Calculated properties

Formula; Functional; Remark; Electronic reaction energy [eV]; Reaction free energy with each gas at 1 bar (200 °C) [eV]; Reaction free energy with each gas at 1 bar (300 °C) [eV]; Reaction free energy with each gas at 1 bar (400 °C) [eV]
net reaction MoCl4(gas) + 4 SiH(CH3)3(gas) → Mo(solid) + 4 SiCl(CH3)3(gas) + 2 H2(gas); optB88-vdW//rev-vdW-DF2; this method missed its lab check, putting depositions too far uphill; -3.42; -3.72; -3.77; -3.83